r²SCAN+rVV10 gives an antipolar Pbca Hf0.5Zr0.5O2 (100) slab in vacuum (6 cation layers) (indexed on a 10.0 × 5.2 × 5.1 Å cell, Hf and Zr in alternate planes, with 2 × (O added as a peroxide) on each face per 27 Å² cell) (remark: not checked against measurements) a mean bond length of O bound to 4 cations (at the surface) of 2.18 Å, a mean Bader charge of O bound to 4 cations (at the surface) of -1.34 e, a mean bond length of peroxide O bound to 1 cation (at the surface) of 1.96 Å, a mean Bader charge of peroxide O bound to 1 cation (at the surface) of -0.59 e, a mean bond length of peroxide O bound to 2 cations (at the surface) of 2.14 Å and a mean Bader charge of peroxide O bound to 2 cations (at the surface) of -0.65 e.